DFT-r2SCAN gives InRhHf$_{4}$ [P4/mmm] (under biaxial strain of -1.2% in the (001) plane) a V/N of 20 Å3/atom.
DFT-PBEsol predicts that CaSrAsI [R3m] has a bulk modulus K of 31 GPa.
DFT-PBEsol predicts that Zn$_{3}$BeS$_{2}$Se$_{2}$ [Cmm2] (under biaxial strain of -0.5% in the (001) plane) has a minimum optical phonon frequency ω$_{min}$ at the Γ point (imaginary modes negative) of 77.70 cm-1, a one-third of the trace of the high-frequency dielectric tensor of 6.460 and an orientationally averaged refractive index in the long-wavelength limit of 2.542.
DFT-PBEsol gives Ag$_{2}$PtPd$_{5}$ [P2/m] a V/N of 15 Å3/atom.
DFT-HSE06 gives CdCu$_{2}$SiS$_{2}$Te$_{2}$ [C2] a minimum optical phonon frequency ω$_{min}$ at the Γ point (imaginary modes negative) of 53.48 cm-1.
DFT-r2SCAN gives Pb2SnZnS4 [Pm] a V/N of 28 Å3/atom.
DFT-PBEsol gives Cd$_{2}$GeSe$_{4}$ [I$\bar{4}$2m] (under biaxial strain of +1.6% in the (001) plane) a static dielectric constant ε$_{0}$ of 11.
DFT-PBEsol gives YZrPSe [R3m] a room-temperature resistivity of 48 micro-ohm cm.
DFT-HSE06 predicts that ordered In$_{0.5}$Al$_{0.5}$ [P$\bar{1}$] (constrained to the InSn lattice) has a calculated band gap of 0.0 eV.
DFT-PBEsol gives ordered Mg$_{0.5}$Zn$_{2.5}$Y$_{2}$Mn [I4mm] (remark: doubtful: the cell and its end members may not have kept one structure) an E$_{mix}$ (ref. Mg$_{3}$Y$_{2}$Mn and Zn$_{3}$Y$_{2}$Mn, both P4/mmm) of 4.625 meV per atom.
PET-OMat-S (machine-learned potential) predicts that ordered In$_{0.5}$Al$_{0.25}$Ga$_{0.25}$As$_{0.5}$Sb$_{0.5}$ [Pm] has a V/N of 30 Å3/atom.
DFT-HSE06 gives cubic double perovskite MnSr$_{2}$TeO$_{6}$ (remark: not the ground state) a V/N of 13 Å3/atom.
PBEsol0+SOC predicts that IrAgK$_{2}$H$_{6}$ [P$\bar{3}$m1] has a calculated E$_{g}$ (direct) of 4.502 eV, a Voigt–Reuss–Hill shear modulus of 12.10 GPa, an aggregate Young's modulus Y (VRH) of 31.03 GPa, an elastic modulus C$_{11}$ of 37.22 GPa, an elastic modulus C$_{12}$ of 11.72 GPa and an elastic modulus C$_{13}$ of -0.18 GPa.
PET-MAD-S 1.6 (machine-learned potential) predicts that Mg3Zn2Sn [P4/mmm] has a Voigt–Reuss–Hill shear modulus of 15.48 GPa, an aggregate Young's modulus Y (VRH) of 41.90 GPa, an elastic modulus C$_{11}$ of 66.05 GPa, an elastic modulus C$_{12}$ of 33.53 GPa, an elastic modulus C$_{13}$ of 42.48 GPa and an elastic modulus C$_{33}$ of 59.03 GPa.
rev-vdW-DF2 gives TeSe$_{2}$ [R$\bar{3}$m] (+0.5% strain applied along the [1$\bar{1}$00] axis) a V/N of 28 Å3/atom.
r²SCAN+D3(BJ) gives β-oxalic acid (C$_{2}$H$_{2}$O$_{4}$) (remark: without LO-TO splitting) a maximum zone-center phonon frequency (no LO-TO splitting) of 2889 cm-1.